Simulation summary

According to DFT-r2SCAN, the point defect V_Y^{×} in CaY7Ag2GeSi6As3 (Cm, No. 8) (under yttrium-rich conditions) has an energy of formation of 4.6 eV.
At the RPBE level, the (01-11) face of Ni2Ga3 (P-3m1, No. 164) shows a DFT-RPBE adsorption energy Ead of molecularly adsorbed H2O of -0.16 eV.
According to r2SCAN0, NiAl16Hf7O40 (P1, No. 1) has a magnetic moment per atom of 0.1 Bohr magnetons per atom.
According to DFT-HSE06, GdAs31Te16Se32 (Cm, No. 8) has a calculated band gap Eg of 1.1 eV.